Calculated properties

crystal	system	functional	remark	initial-state O 1s binding energy relative to the average for oxygen in the defect-free film [eV]	initial-state ΔBE(O 1s) vs. the same atom without the defect [eV]
amorphous ternary oxide containing gallium and zinc in a mole ratio of 1 to 1	O atom (of a hydroxyl; neighbours Ga at 1.90 Å (which has 3 O), Ga at 2.02 Å (5 O); H at 0.976 Å; 0.98 Å from the defect) at an O vacancy holding two H (charge +2; as one H on metal and a hydroxyl; the missing O was bonded to 2 Ga and 2 Zn; nearest metals Ga at 1.8 Å, Zn at 2.6 Å, Zn at 2.9 Å, Ga at 3.0 Å and Zn at 3.1 Å)	r2SCAN	not checked against measurements; a learned potential made the glass; without the cell's charged background, about 0.2 eV higher per unit of positive charge; with the core hole its sign may differ	0.65	0.86